Formula & Symmetry & Case & Theory & Remark & Result \\
\hline
intermetallic Sr3Mg2Al4(010) & C2/m & 9.6 Å film & HSE06 hybrid DFT & - & average DOS within approximately ±0.2 eV of the Fermi level 0.425 states/eV per atom \\
CrFeSb4 & P2/m & - & HSE12s & - & average DOS within approximately ±0.2 eV of the Fermi level 0.155 states/eV per atom; spin polarisation of the electronic states near the Fermi level -10.23 %; max. atomic spin moment m_s 3.658 μB \\
SrFeRhAs2 (strontium iron rhodium arsenide) & I-4m2 & (100) face, 7.9 Å film & v2-sregTM & - & average DOS within approximately ±0.2 eV of the Fermi level 0.444 states/eV per atom; spin polarisation of the electronic states near the Fermi level 7.10 %; max. atomic spin moment m_s 2.184 μB \\
HfTa3Si2 (hafnium tantalum silicide) & Fmm2 & (110) face, 8.8 Å film & DFT (PBEsol) & - & average DOS within approximately ±0.2 eV of the Fermi level 0.630 states/eV per atom \\
IrAlO4 & Cmmm & (100) surface, 9.3 Å film & r²SCAN-L & - & average DOS within approximately ±0.2 eV of the Fermi level 0.495 states/eV per atom \\
Sc2Ti2Sn2N (scandium titanium tin nitride) & I4/mmm & - & r2SCAN meta-GGA & - & average DOS within approximately ±0.2 eV of the Fermi level 0.732 states/eV per atom \\
Zr3TiSe2Te6 & P2/m & nanosheet, 1 layer & HSE06+D3(BJ) & - & average DOS within approximately ±0.2 eV of the Fermi level 0.144 states/eV per atom \\
Sc3AgAl3Ge2 (scandium silver aluminum germanide) & P-62m & (10-10) face, 17.5 Å film & BLYP & - & average DOS within approximately ±0.2 eV of the Fermi level 0.545 states/eV per atom \\
Ni5Si (nickel silicide) & Cmmm & - & HSE06 hybrid DFT & - & average DOS within approximately ±0.2 eV of the Fermi level 0.275 states/eV per atom; spin polarisation of the electronic states near the Fermi level -7.13 %; max. atomic spin moment m_s 0.793 μB \\
Cu8Ge (copper germanide) & I4/mmm & (110) face, 10.7 Å film & DFT (PBEsol) & - & average DOS within approximately ±0.2 eV of the Fermi level 0.329 states/eV per atom \\
ThCr2Si2-type SrCo2Si2(100) & - & 3.9 Å film & mBEEF & - & average DOS within approximately ±0.2 eV of the Fermi level 1.003 states/eV per atom \\
Hf2WIrO8 (hafnium tungsten iridium oxide) & Cmm2 & (100) face, 10.2 Å film & HSE06 hybrid DFT & doubtful: the run may have ended in a false, metastable or unconverged electronic or spin state & average DOS within approximately ±0.2 eV of the Fermi level 0.298 states/eV per atom \\
Ag & Fm-3m & (311) surface, 9.8 Å film & DFT (PBEsol) & - & average DOS within approximately ±0.2 eV of the Fermi level 0.281 states/eV per atom \\
intermetallic SrLa4Ag5(110) & P4/mmm & 5.3 Å film & AM05 & - & average DOS within approximately ±0.2 eV of the Fermi level 1.346 states/eV per atom \\
Au3InSb2 (gold indium antimonide) & I4/mmm & (110) face, 8.4 Å film & vdW-DF & doubtful & average DOS within approximately ±0.2 eV of the Fermi level 0.413 states/eV per atom \\
Sc6Si2C & Fm-3m & - & DFT (PBEsol) & - & average DOS within approximately ±0.2 eV of the Fermi level 0.940 states/eV per atom; Hill-averaged shear modulus G_H 55.90 GPa; E_Hill 138.8 GPa; elastic tensor component C11 149.1 GPa; elastic tensor component C12 59.91 GPa; elastic tensor component C44 65.00 GPa \\
intermetallic IrCo & P-3m1 & - & r2SCAN meta-GGA & - & average DOS within approximately ±0.2 eV of the Fermi level 0.915 states/eV per atom; Fermi-surface average of v_F 3.800 10⁵ m/s; spin polarisation of the electronic states near the Fermi level -6.57 %; max. atomic spin moment m_s 1.930 μB \\
ScPt2In & Fm-3m & (110) surface, 4.6 Å film & r²SCAN+SOC & doubtful & average DOS within approximately ±0.2 eV of the Fermi level 0.533 states/eV per atom \\
Ir3Ni & P4/mmm & (110) surface, 5.7 Å film & DFT (PBEsol) & - & average DOS within approximately ±0.2 eV of the Fermi level 1.328 states/eV per atom \\
intermetallic TaPt(110) & Cmcm & 10.8 Å film & DFT (PBEsol) & - & average DOS within approximately ±0.2 eV of the Fermi level 1.009 states/eV per atom \\
LaPt2B2C & I4/mmm & - & DFT-LDA & - & average DOS within approximately ±0.2 eV of the Fermi level 0.373 states/eV per atom \\
intermetallic Ti2PtNi2(100) & P4/mbm & 13.4 Å film & r2SCAN meta-GGA & - & average DOS within approximately ±0.2 eV of the Fermi level 0.670 states/eV per atom \\
LaNb2O6 & C2/m & - & r2SCAN meta-GGA & - & average DOS within approximately ±0.2 eV of the Fermi level 0.089 states/eV per atom \\
intermetallic TiCoPtGa & - & (100) thin film, about 10 Å thick, with Al for the outermost Ga & BEEF-vdW & - & average DOS within approximately ±0.2 eV of the Fermi level 0.724 states/eV per atom \\
Ba7GaBi2O2 (barium gallium bismuth oxide) & I4/mmm & (001) face, 14.4 Å film & r2SCAN meta-GGA & - & average DOS within approximately ±0.2 eV of the Fermi level 0.600 states/eV per atom \\
intermetallic Pt2NiIn4 & R-3m & - & r2SCAN meta-GGA & - & average DOS within approximately ±0.2 eV of the Fermi level 0.497 states/eV per atom \\
Ni2AlP (nickel aluminum phosphide) & P21/c & (010) face, 10.9 Å film & r2SCAN meta-GGA & - & average DOS within approximately ±0.2 eV of the Fermi level 0.404 states/eV per atom \\
La2CoNiO6 (lanthanum cobalt nickel oxide) & R-3 & (11-20) face, 8.1 Å film & DFT (PBEsol) & - & average DOS within approximately ±0.2 eV of the Fermi level 0.570 states/eV per atom; max. atomic spin moment m_s 1.804 μB \\
intermetallic NbW3Mo2(110) & Imma & 4.0 Å film & rev-vdW-DF2 & - & average DOS within approximately ±0.2 eV of the Fermi level 0.928 states/eV per atom \\
intermetallic Zn3In(001) & Cmcm & 8.4 Å film & v2-sregTM & - & average DOS within approximately ±0.2 eV of the Fermi level 0.320 states/eV per atom \\
intermetallic SrPd2In(10-10) & P63/mmc & 7.9 Å film & HISS & doubtful & average DOS within approximately ±0.2 eV of the Fermi level 0.421 states/eV per atom \\
intermetallic Mg2ZrRh(110) & P4mm & 9.2 Å film & rMS-RPBEl & - & average DOS within approximately ±0.2 eV of the Fermi level 0.723 states/eV per atom \\